First-principles data

Ge-doped monoclinic Hf<sub>0.75</sub>Zr<sub>0.25</sub>O<sub>2</sub> (P21/c) with 3.12% of cation sites substituted, stress-free, one quasi-random Hf23Zr8GeO64 cell by r2SCAN+rVV10 (remark: not checked against measurements) => energy relative to the polar Pca21 phase -39.1 meV per formula unit
antipolar orthorhombic (Pbca) Hf0.25Zr0.75O2 with Si on 3.12% of the cation sites, stress-free, one quasi-random Zr24Hf7SiO64 cell by HSE06 on r2SCAN+rVV10 geometries (remark: not checked against measurements) => energy relative to the polar Pca21 phase 6.9 meV per formula unit
tetragonal (P42/nmc) Hf0.5Zr0.5O2 with Tm on 6.25% of the cation sites and compensating vacancies on 1.56% of the O sites, stress-free, one quasi-random Hf15Zr15Tm2O63 cell by LDA (remark: the same calculation in r2SCAN+rVV10 missed its lab check) => energy relative to the polar Pca21 phase 3.5 meV per formula unit
tetragonal P42/nmc Hf<sub>0.5</sub>Zr<sub>0.5</sub>O<sub>2</sub> with Mg and Ta substituting 6.25% and 12.5% of the cations, respectively, stress-free, one quasi-random Hf13Zr13Ta4Mg2O64 cell by HSE06 on r2SCAN+rVV10 geometries (remark: the same calculation in r2SCAN+rVV10 missed its lab check; the tetragonal cell is distorted, and is tetragonal only on average) => energy relative to the polar Pca21 phase 38.7 meV per formula unit
m-Hf<sub>0.5</sub>Zr<sub>0.5</sub>O<sub>2</sub> (space group P21/c) with substitutional Gd at 12.5% of cation sites and F at 6.25% of anion sites, stress-free, one quasi-random Hf14Zr14Gd4O60F4 cell by PBEsol (remark: not checked against measurements) => energy relative to the polar Pca21 phase -45.0 meV per formula unit
antipolar orthorhombic (Pbca) Hf<sub>0.75</sub>Zr<sub>0.25</sub>O<sub>2</sub> doped with 6.25 cat.% Ti, stress-free, one quasi-random Hf23Zr7Ti2O64 cell by PBEsol (remark: not checked against measurements) => energy relative to the polar Pca21 phase -13.5 meV per formula unit
antipolar orthorhombic (Pbca) Hf<sub>0.25</sub>Zr<sub>0.75</sub>O<sub>2</sub> doped with 3.12 cat.% Mg, charge-compensated by oxygen vacancies on 1.56% of the O sites, stress-free, one quasi-random Zr24Hf7MgO63 cell by PBEsol (remark: not checked against measurements) => energy relative to the polar Pca21 phase -9.8 meV per formula unit
Hf<sub>0.75</sub>Zr<sub>0.25</sub>O<sub>2</sub> in the orthorhombic Pbcn structure with 6.25% Al on the cation sublattice and 1.56% charge-compensating vacancies on the O sublattice, stress-free, one quasi-random Hf23Zr7Al2O63 cell by r2SCAN (remark: not checked against measurements) => energy relative to the polar Pca21 phase 23.0 meV per formula unit
monoclinic (P21/c) HfO2 with Ho on 6.25% of the cation sites and compensating vacancies on 1.56% of the O sites, stress-free, one quasi-random Hf30Ho2O63 cell by r2SCAN+rVV10 (remark: not checked against measurements) => energy relative to the polar Pca21 phase -34.0 meV per formula unit
monoclinic (P21/c) HfO2 with Ca on 3.12% of the cation sites and Ta on 6.25% of the cation sites, stress-free, one quasi-random Hf29Ta2CaO64 cell by HSE06 on r2SCAN+rVV10 geometries (remark: not checked against measurements) => energy relative to the polar Pca21 phase -65.9 meV per formula unit
Eu-doped tetragonal (P42/nmc) Hf<sub>0.5</sub>Zr<sub>0.5</sub>O<sub>2</sub> with Eu on 12.5% of cation sites and compensating vacancies on 3.12% of O sites, stress-free, one quasi-random Hf14Zr14Eu4O62 cell by HSE06 on r2SCAN+rVV10 geometries (remark: the same calculation in r2SCAN+rVV10 missed its lab check; the tetragonal cell is distorted, and is tetragonal only on average; nearer to cubic than to tetragonal) => energy relative to the polar Pca21 phase -19.6 meV per formula unit
P21/c Hf<sub>0.5</sub>Zr<sub>0.5</sub>O<sub>2</sub> with 3.12% of the cations replaced by Si and 3.12% by Ce, stress-free, one quasi-random Hf15Zr15SiCeO64 cell by r2SCAN+rVV10 (remark: not checked against measurements) => energy relative to the polar Pca21 phase -25.8 meV per formula unit